Q: What does optB88-vdW//rev-vdW-DF2 give for the reaction MoO2(acac)2* → MoO(acac)2* + O* on Mo(110) precovered with 4.6 O per nm² (1.75 nm² cell, acac: acetylacetonate) (remark: the same calculation in rev-vdW-DF2 missed its lab check on clean surfaces' barriers; the barrier may be too high, as the path starts above the reactants' lowest state; the saddle has no imaginary mode on a rigid slab)?
A: The activation energy (E_a) relative to the adsorbed reactant state is 0.51 eV and the saddle-point energy with respect to the gaseous reactant is -4.97 eV.

Q: What does r²SCAN give for an O atom (bonded to 1 In, 1 Ga and 2 Zn; 3.53 Å from the defect) at an O vacancy (charge +2; the missing O was bonded to 2 In and 2 Zn; nearest metals Zn at 2.2 Å, In at 2.2 Å, Zn at 2.6 Å, In at 2.6 Å and Ga at 3.3 Å) in a-InGaZnO (In:Ga:Zn = 5:1:6) (remark: not checked against measurements; a learned potential made the glass; without the cell's charged background, about 0.2 eV higher per unit of positive charge; with the core hole its sign may differ)?
A: The initial-state O 1s core-level shift (CLS) from the mean O binding energy in the defect-free film is 0.58 eV and the initial-state O 1s core-level binding energy shift relative to the same atom in the defect-free structure is 0.57 eV.

Task: estimate the DLPNO-CCSD(T)/CBS//B3LYP-D4 plus ωB97M-V/SMD solvation result for the breaking of the Si-O bond in a cluster model of SiO₂, Si(OH)₂F-OSi(OH)₃, on reaction with HF₂⁻ in the aqueous phase (no extra explicit waters, [etchant] = 1 mol/L, by an associative mechanism) (remark: this method missed its lab check; with so few waters the barrier may be far off).
Answer: Gibbs free energy of activation ΔG‡ at 25 °C for the greatest climb from the reactants or any previously reached minimum 39.4 kJ mol⁻¹ and log10(k_Eyring/s⁻¹) per bond at 25 °C with 1 mol/L etchant 5.9

Q: What does HSE06 give for a Be-for-Ga substitution adjacent to a Ca-for-Ga substitution in monoclinic Ga₂O₃ (charge-state-specific ground-state geometry) (remark: the supercell may bias an open shell's anisotropy; not checked against measurements)?
A: The ∂E^f/∂ε_biax, (001) plane, tensile ε > 0, q = -1, E_F = VBM is -91 meV/% and the strain derivative of the defect formation energy under uniaxial tension along [100], charge state -1, Fermi level at the VBM is -34 meV/%.